{"compound": "RuPdAl₂", "space_group": "P4/mmm", "system": "(001)-oriented surface", "method": "r²SCAN", "work function Φ [eV]": 3.78}